First-principles data

optB88-vdW gives a sheet of TaMo3ReS10 an electron affinity of 4.8 eV. optPBE-vdW predicts that Cd-site In (site 3 of 4) in ordered Cd<sub>0.875</sub>Zn<sub>0.125</sub>O [P4/mmm] (1-in-14 replacement) has a density of states within about 0.4 eV of the Fermi level of 0.040 states/eV per atom. v2-sregTM gives a neutral vacancy on the Hf sublattice (site 3 of 3) in VHf<sub>3</sub>C<sub>2</sub>As<sub>2</sub> [P3m1] (32-site supercell) a density of states within about 0.4 eV of the Fermi level of 0.464 states/eV per atom. LAK predicts that Li substituting for Ge (6-fold site) in Sn2Ge3STe4 [Cm] (1 in 9) (remark: doubtful: it includes the strain energy of another functional's geometry) has a substitution energy of -1.6 eV.